First-principles data

Formula	Case	Functional	Remark	Attacked-W Bader charge [e]	QTAIM charge of the leaving O atom [e]	AIM charge on the sulfur atom from the reactant molecule [e]	q_Bader(transferred H) [e]
amorphous WO3	reaction W-O + H2S → W-SH + H-O of one molecule with one W-O bond, at one 1.7 Å bond picked for a low transition state, with the attacked W bonded to 4 O, and the leaving O to 1 W, with the molecule beside it, before it reacts	r²SCAN+rVV10	a learned potential made the glass; other bonds change too; its cells are open ones, with large voids	2.91	-0.83	0.12	0.02